First-principles data

## RhCoZnGa (F-43m), neutral antisite rhodium on the cobalt sublattice (Rh_Co), supercell size: 32 atoms
HSE06 results
density of states within about 0.4 eV of the Fermi energy: 0.287 states/eV per atom

## Hf4ZrCu (P4/mmm), (110) slab, 8.8 Å thick layer
TM results
density of states within about 0.2 eV of the Fermi energy: 1.241 states/eV per atom

## NbO2 (P-1), (100) slab, 8.3 Å thick layer
PBEsol+DMFT results
max. long-lived d moment (PM state): 0.241 μB
largest instantaneous d-electron local moment: 1.454 μB
quasiparticle mass enhancement: 1.210

## Mg3Pd2In (P4/mmm)
HISS results
density of states within about 0.2 eV of the Fermi energy: 0.288 states/eV per atom

## ordered Mg0.875Zn0.125 (P3m1), neutral missing magnesium atom (v_Mg) (site 3 of 3), 72-atom host supercell, Mg-rich regime
HSE06 results
remark: doubtful: it includes the strain energy of another functional's geometry
E_f: 0.73 eV

## Rb2PtH6 (Fm-3m), Cs substituting for Rb, 1 in 16
HSE06 results
substitutional energy: 0.06 eV

## Hf3Cu4SiGe (P-6)
rSCAN results
remark: doubtful: it includes the strain energy of another functional's geometry
energy of mixing ΔE_mix (reference states: Hf3Cu4Si2 and Hf3Cu4Ge2, both in space group P-62m): -1.162 meV atom⁻¹

## ordered Sn0.2Ge0.6Si0.2 (Cm), phosphorus dopant on a germanium site (P_Ge) (site 1 of 6), substituted fraction x = 1/18
r2SCAN+D3(BJ)-ATM results
remark: doubtful
substitutional energy: 0.51 eV

## CoSb2O6 (P-31m), (11-20) slab, 10.4 Å thick layer
r2SCAN results
remark: not the ground state
E_vac − E_CBM: 6.01 eV

## FrNbF6 (R-3), (11-20) slab, 8.1 Å thick layer
PBEsol results
E_surf: 0.07 J m-2

## CdZn2STe2 (P3m1), (11-20) slab, 6.4 Å thick layer
HSE12 results
remark: doubtful: it includes the strain energy of another functional's geometry
E_surf: 0.33 J m-2

## Cs2LiMnO4 (Cmc21), Re substituting for Mn, 1 in 4
r2SCAN+rVV10 results
net magnetic moment of the simulation cell (spin only): 6 μB
largest atomic spin magnetic moment: 1.537 μB